Computed values

GGA-PBEsol run on CsLi₂Bi [Pmmn] finished: isotropic shear modulus μ (Hill approximation) = 9.39 GPa, VRH-averaged elastic modulus E = 23.34 GPa, maximum phonon frequency at Γ (simulation cell) = 374.0 cm⁻¹, Hill-averaged Poisson ratio = 0.243, longitudinal sound velocity vl (polycrystalline) = 2.466 km s⁻¹, shear sound speed (polycrystalline) = 1.437 km s⁻¹